Calculated properties

chalcopyrite magnesium germanium phosphide, P = 1.5 GPa; Hartree-Fock+SOC (remark: without LO-TO splitting); highest-frequency Γ mode without LO–TO splitting: 426 1/cm
vanadium disilicide in Fddd, No. 70, ε<sub>biax</sub> = -0.5% in the (100) plane; PBEsol (remark: without LO-TO splitting); highest-frequency Γ mode without LO–TO splitting: 486 1/cm
Hf2Sn in Cmmm, +2% biaxial strain in the (100) plane, other dimensions held; HSE06 (remark: without LO-TO splitting); highest-frequency Γ mode without LO–TO splitting: 165 1/cm
GaNiY in P6<sub>3</sub>/mmc, No. 194; PBEsol (remark: without LO-TO splitting); highest-frequency Γ mode without LO–TO splitting: 230 1/cm
Ag<sub>3</sub>In<sub>2</sub>Sr in P6/mmm, No. 191; PBEsol (remark: without LO-TO splitting); highest-frequency Γ mode without LO–TO splitting: 178 1/cm
AlBAs<sub>2</sub> in P-4m2, No. 115, ε<sub>biax</sub> = +0.5% in the (001) plane; PBEsol (remark: without LO-TO splitting); highest-frequency Γ mode without LO–TO splitting: 600 1/cm
chalcopyrite copper aluminum telluride; HSE06 (remark: without LO-TO splitting); highest-frequency Γ mode without LO–TO splitting: 324 1/cm
PtTe2 in P-3m1; r2SCAN+D3(BJ) (remark: without LO-TO splitting); highest-frequency Γ mode without LO–TO splitting: 171 1/cm
ordered Sn<sub>0.5</sub>Ge<sub>2.5</sub>C in Cmm2, No. 35; PET-OMAD-S (machine-learned potential) (remark: without LO-TO splitting); highest-frequency Γ mode without LO–TO splitting: 542 1/cm
CuAgBa<sub>2</sub>Sb<sub>2</sub> in P-6m2, No. 187; HSE06 (remark: without LO-TO splitting); highest-frequency Γ mode without LO–TO splitting: 161 1/cm
Be<sub>2</sub>PN<sub>3</sub> in Cmc2<sub>1</sub>, No. 36, uniaxial strain ∥ [001]: +1.5%, transverse dimensions constant; r2SCAN+D3(BJ)-ATM (remark: without LO-TO splitting); highest-frequency Γ mode without LO–TO splitting: 1023 1/cm
HfSc<sub>2</sub>N in Immm, No. 71; PBEsol (remark: without LO-TO splitting); highest-frequency Γ mode without LO–TO splitting: 513 1/cm
ScPtPd2 in P4/mmm; PBEsol (remark: without LO-TO splitting); highest-frequency Γ mode without LO–TO splitting: 222 1/cm
ZnTi<sub>2</sub>Zr<sub>3</sub> in P4/mmm, No. 123; r2SCAN (remark: without LO-TO splitting); highest-frequency Γ mode without LO–TO splitting: 223 1/cm
HfZr2Ru3 in P4/mmm, -1.5% uniaxial strain along [001]; HSE06 (remark: without LO-TO splitting); highest-frequency Γ mode without LO–TO splitting: 290 1/cm
AlCoSi in F-43m, No. 216; MACE-MPA-0 (machine-learned potential) (remark: without LO-TO splitting); highest-frequency Γ mode without LO–TO splitting: 294 1/cm
Bi<sub>2</sub>EuNa<sub>3</sub>S<sub>6</sub> in C2/m, No. 12; PBEsol (remark: without LO-TO splitting); highest-frequency Γ mode without LO–TO splitting: 242 1/cm
cesium hexachlorozirconate in P-3m1, No. 164, uniaxial strain ∥ [1-100]: +0.5%; PBEsol (remark: without LO-TO splitting); highest-frequency Γ mode without LO–TO splitting: 317 1/cm
Ga<sub>2</sub>VTa in Amm2, No. 38; HSE06 (remark: without LO-TO splitting); highest-frequency Γ mode without LO–TO splitting: 313 1/cm
SnCuZr in P6<sub>3</sub>mc, No. 186; LDA (remark: without LO-TO splitting); highest-frequency Γ mode without LO–TO splitting: 220 1/cm
SrLa2S2H4 in I4/mmm; PBEsol+D3(BJ)+SOC (remark: without LO-TO splitting); highest-frequency Γ mode without LO–TO splitting: 1057 1/cm
NbHf<sub>3</sub>C<sub>2</sub>Si<sub>2</sub> in P3m1, No. 156; PBEsol (remark: without LO-TO splitting); highest-frequency Γ mode without LO–TO splitting: 605 1/cm
CuPd<sub>2</sub>Y<sub>3</sub> in P4/mmm, No. 123; PET-OMat-S (machine-learned potential) (remark: without LO-TO splitting); highest-frequency Γ mode without LO–TO splitting: 161 1/cm
Sn<sub>5</sub>Al<sub>6</sub> in R-3c, No. 167; MACE-MPA-0 (machine-learned potential) (remark: without LO-TO splitting); highest-frequency Γ mode without LO–TO splitting: 262 1/cm